Crystal & Space group & Functional & Incompressibility [GPa] \\
\hline
ZrAg₂In & P4mm & PET-OMAD-S (machine-learned potential) & 101 \\